First-principles data

Within SevenNet-0 (machine-learned potential), a neutral Pt vacancy (site 3 of 3) in La-Pt-Au-Sn compound La$_{2}$Pt$_{4}$AuSn$_{3}$ (P-4m2) (vs. pure elements, 30 atoms/cell) (remark: doubtful: it relaxed to a cell whose proportions differ from the given one's by over 8%) is found to have an energy of formation of 0.99 eV. Neutral Cu on the As site in calcium copper arsenide (CaCuAs) (I4$_{1}$md) (vs. pure elements, 30 atoms/cell) was studied in HSE06 (remark: doubtful: it includes the strain energy of another functional's geometry), where its energy of formation equals 3.03 eV. Within rVV10, a neutral Cu vacancy (11-fold site) in Ti-Cu-Al compound TiCu$_{2}$Al$_{3}$ (Pm) (vs. pure elements, 24 atoms/cell) (remark: doubtful: it includes the strain energy of another functional's geometry) is found to have an energy of formation of 1.35 eV. Neutral interstitial O in gallium aluminum phosphide (Ga$_{2}$Al$_{3}$P$_{5}$) (I-4m2) (vs. pure elements, 50 atoms/cell) was studied in LDA (remark: doubtful: it includes the strain energy of another functional's geometry), where its energy of formation equals -2.37 eV. Within SevenNet-0 (machine-learned potential), a neutral S vacancy (site 1 of 3) in BaMgSiS$_{4}$ (P2$_{1}$/m) (vs. pure elements, 28 atoms/cell) is found to have an energy of formation of 1.87 eV. Neutral In on the Sb site (next to 3 Ga and 1 In) in InGa$_{3}$AsSb$_{3}$ (R3m) (vs. pure elements, 32 atoms/cell) was studied in optB88-vdW (remark: doubtful: it includes the strain energy of another functional's geometry), where its energy of formation equals 1.12 eV. Within PET-OMat-S (machine-learned potential), neutral interstitial C in Ta-Cr compound Ta$_{4}$Cr$_{9}$ (R-3m) (52-atom supercell, Cr-rich conditions) is found to have an energy of formation of 0.31 eV. Within r2SCAN, a neutral Sr vacancy (4-fold site) in Sr-Zn-In compound Sr$_{4}$ZnIn (P4/mmm) (vs. pure elements, 24 atoms/cell) (remark: doubtful: a label or description may not fit the structure that was computed) is found to have an energy of formation of 1.51 eV. A neutral Fe vacancy (site 2 of 4) in MgTa3Fe8 (P3m1) (36-atom cell, from the pure elements) was studied in r2SCAN+rVV10 (remark: doubtful: it includes the strain energy of another functional's geometry), where its energy of formation equals 2.25 eV. A neutral Sc-on-Rh antisite in ScRhCoIn (F-43m) (32-atom cell, from the pure elements) was studied in PET-OMat-S (machine-learned potential), where its energy of formation equals 1.89 eV. Within LDA, a neutral Si-on-Ag antisite in BaAgSi (Immm) (24-atom cell, from the pure elements) (remark: doubtful: it includes the strain energy of another functional's geometry) is found to have an energy of formation of -0.36 eV. Within r2SCAN+D3(BJ)-ATM, neutral interstitial F in indium gallium aluminum antimonide (In$_{2}$GaAl$_{3}$Sb$_{6}$) (P-4m2) (vs. pure elements, 24 atoms/cell) (remark: doubtful: it includes the strain energy of another functional's geometry) is found to have an energy of formation of -2.93 eV. Within r2SCAN+SOC, neutral Pd on the Au site in Mg-Pd-Au-Zn compound Mg$_{2}$PdAu$_{4}$Zn (P4/mmm) (vs. pure elements, 32 atoms/cell) (remark: doubtful: it includes the strain energy of another functional's geometry) is found to have an energy of formation of -0.28 eV. Within r2SCAN+D3(BJ), a neutral H interstitial in RbNaIrF6 (P312) (27-atom cell, from the pure elements) is found to have an energy of formation of -0.13 eV. Within HSE06, a neutral Ag interstitial in Mg4La5Ag (P4/mmm) (40-atom cell, from the pure elements) (remark: doubtful: it includes the strain energy of another functional's geometry) is found to have an energy of formation of 0.94 eV. Within PBEsol, neutral Co on the N site in K$_{2}$NaCoN$_{6}$O$_{12}$ (Fm-3) (vs. pure elements, 44 atoms/cell) is found to have an energy of formation of 1.61 eV.